formula & symmetry & system & method & remark & result & measured \\
\hline
orthorhombic ZrV₂WN₂ & Pmma & - & DFT-r2SCAN & - & DOS near EF (about ±0.4 eV) 0.479 states/eV per atom; total energy with respect to the P4mm-ordered phase -53.00 meV/atom & - \\
tetragonal MnNiCd₆ & I4/mmm & under 12 GPa pressure & DFT-r2SCAN & - & DOS near EF (about ±0.4 eV) 0.347 states/eV per atom; largest local magnetic moment (spin contribution) 3.513 Bohr magnetons & - \\
orthorhombic WFeB₂ & Pnma & +1% uniaxial deformation along [001] & DFT-r2SCAN & - & DOS near EF (about ±0.4 eV) 0.441 states/eV per atom; strain energy per atom 0.905 meV/atom; σ_uniaxial (tensile > 0) 3.077 GPa & - \\
Zr2Ni12Si7 & P-3 & -2.4% biaxial strain in the (11-20) plane & DFT-HSE06 & - & DOS near EF (about ±0.4 eV) 0.323 states/eV per atom; strain energy per atom 13.04 meV/atom; average in-plane normal stress (+ tensile, − compressive) -7.551 GPa & - \\
orthorhombic Fe₅Co₆In & Immm & +1.6% biaxial strain parallel to (001), zero out-of-plane strain & DFT-r2SCAN & - & DOS near EF (about ±0.4 eV) 0.260 states/eV per atom; electron spin polarization in an energy window around EF 13.44 %; largest local magnetic moment (spin contribution) 3.129 Bohr magnetons; strain energy per atom 8.659 meV/atom; average in-plane normal stress (+ tensile, − compressive) 6.898 GPa & - \\
orthorhombic MnCoSi & Pnma & - & LAK & - & DOS near EF (about ±0.4 eV) 0.247 states/eV per atom; electron spin polarization in an energy window around EF 16.64 %; largest local magnetic moment (spin contribution) 3.464 Bohr magnetons & ordered moment 3 μB (TiNiSi type, for Mn, approximate) \\
orthorhombic ScZr₂NbC₄ & Cmmm & - & DFT-HSE06 & - & DOS near EF (about ±0.4 eV) 0.112 states/eV per atom & - \\
monoclinic In₂GeS & Cm & - & DFT-PBEsol & - & DOS near EF (about ±0.4 eV) 0.228 states/eV per atom; total energy with respect to the I-42d-ordered phase 68.42 meV/atom & - \\
orthorhombic Ti₃Co₃RuAl & C222₁ & shear strain of +2.25% between the [100] and [010] directions & DFT-PBEsol & - & DOS near EF (about ±0.4 eV) 0.787 states/eV per atom; electron spin polarization in an energy window around EF 20.59 %; largest local magnetic moment (spin contribution) 0.708 Bohr magnetons; strain energy per atom 1.911 meV/atom; tangential stress 2.111 GPa & - \\
Hf3Ru2Ni & P4/mmm & - & MS0 & - & DOS near EF (about ±0.4 eV) 0.615 states/eV per atom & - \\
monoclinic ordered Hf₀.₅Zr₁.₅MoSi₂ & Cm & - & DFT-r2SCAN & - & DOS near EF (about ±0.4 eV) 0.359 states/eV per atom; total energy with respect to the Amm2-ordered phase 0.188 meV/atom & - \\
trigonal Si₆C₅Sn & P3m1 & under 0.5 GPa pressure & v2-sregTM & - & DOS near EF (about ±0.4 eV) 0.238 states/eV per atom & - \\
trigonal AgPtB & P-3m1 & - & DFT-PBEsol & doubtful: the cells may differ in a second way, such as a distortion that only some of them made, so their differences needn't come from the stated change & DOS near EF (about ±0.4 eV) 0.388 states/eV per atom & - \\
Ta3MoSe6Te2 & Pmm2 & - & DFT (LDA) & - & DOS near EF (about ±0.4 eV) 0.653 states/eV per atom & - \\
orthorhombic W₂Ru₂Cu₃Ni & Fmmm & - & vdW-DF2 & - & DOS near EF (about ±0.4 eV) 0.755 states/eV per atom & - \\
orthorhombic MnNi₅Cu₆ & Immm & - & DFT-PBEsol & - & DOS near EF (about ±0.4 eV) 1.020 states/eV per atom; electron spin polarization in an energy window around EF -14.63 %; largest local magnetic moment (spin contribution) 3.387 Bohr magnetons & - \\
tetragonal Ta₅Ga₃ & I4/mcm & (110) biaxial strain, ε = +0.8% & DFT-r2SCAN & - & DOS near EF (about ±0.4 eV) 0.544 states/eV per atom; strain energy per atom 2.436 meV/atom; average in-plane normal stress (+ tensile, − compressive) 2.980 GPa & - \\
monoclinic Mo₃ReS₆Te₂ & Cm & - & r2SCAN+D3(BJ) & - & DOS near EF (about ±0.4 eV) 0.234 states/eV per atom & - \\
Sc3Zn4Si4 & Immm & - & vdW-DF3-opt1 & - & DOS near EF (about ±0.4 eV) 0.469 states/eV per atom & - \\
tetragonal IrGa₄Al & I4/mcm & (001) biaxial strain, ε = -1.2% & DFT-PBEsol & - & DOS near EF (about ±0.4 eV) 0.376 states/eV per atom; strain energy per atom 2.342 meV/atom; average in-plane normal stress (+ tensile, − compressive) -2.006 GPa & - \\
Mn2Pt3Zn & P-3m1 & on the lattice of Mn2Co3Zn & BEEF-vdW & - & DOS near EF (about ±0.4 eV) 0.665 states/eV per atom; electron spin polarization in an energy window around EF -35.61 %; largest local magnetic moment (spin contribution) 3.409 Bohr magnetons & - \\
Sc2GeTe & P63/mmc & - & DFT-PBEsol & - & DOS near EF (about ±0.4 eV) 0.307 states/eV per atom & - \\
hexagonal Ta₂WTiSe₈ & P-6m2 & - & vdW-DF3-opt1 & - & DOS near EF (about ±0.4 eV) 0.486 states/eV per atom & - \\
orthorhombic TaV₂Ni₆Hg₃ & Cmmm & in the TaV₂Ni₆Zn₃ lattice & DFT-r2SCAN & - & DOS near EF (about ±0.4 eV) 0.652 states/eV per atom; arithmetic mean of the Voigt and Reuss shear moduli 90.40 GPa; isotropic Young's modulus in the Voigt–Reuss–Hill (VRH) scheme 248.9 GPa; Poisson's ratio (Voigt–Reuss–Hill average) 0.377; aggregate compressional wave velocity VP 5.665 km/s; transverse acoustic velocity vT in polycrystalline form 2.517 km/s & - \\
cubic ScCu₂Zn & Fm-3m & - & DFT (LDA) & - & DOS near EF (about ±0.4 eV) 0.564 states/eV per atom & - \\
hexagonal Hf₂RuAl₃ & P6₃/mmc & +3.6% [11-20] uniaxial strain, lateral dimensions fixed & rMS-RPBEl & - & DOS near EF (about ±0.4 eV) 0.751 states/eV per atom & - \\
triclinic Y₂Ag₂MgGa₂ & P1 & P1-ordered & TASK & - & DOS near EF (about ±0.4 eV) 0.483 states/eV per atom & - \\
monoclinic Sn₄S₂OSe₃Te₂ & Pm & (001) biaxial strain, ε = +0.8% & r2SCAN+rVV10 & - & DOS near EF (about ±0.4 eV) 0.201 states/eV per atom; strain energy per atom 0.999 meV/atom; average in-plane normal stress (+ tensile, − compressive) 0.883 GPa & - \\
tetragonal Ba₄Zn₆AlTlSn₈ & I-42m & - & HSE03 & doubtful & DOS near EF (about ±0.4 eV) 0.226 states/eV per atom & - \\
Nb₇Ni₆ μ phase & - & - & DFT-r2SCAN & - & DOS near EF (about ±0.4 eV) 0.983 states/eV per atom & - \\
L12 FePd3 & Pm-3m & spins alternating (110) planes & DFT (LDA) & - & DOS near EF (about ±0.4 eV) 1.090 states/eV per atom; largest local magnetic moment (spin contribution) 3.230 Bohr magnetons & FePd3 (Cu3Au (L1_2) type, ordered, Pm-3m): ordered moment 3 μB (for Fe, extrapolated to 0 K, neutron diffraction and magnetization) \\
MnFe4Co2Pd & P4/mmm & - & DFT-r2SCAN & - & DOS near EF (about ±0.4 eV) 0.711 states/eV per atom; electron spin polarization in an energy window around EF -61.17 %; largest local magnetic moment (spin contribution) 3.359 Bohr magnetons; total energy with respect to the I4/mmm-ordered phase 5.632 meV/atom & - \\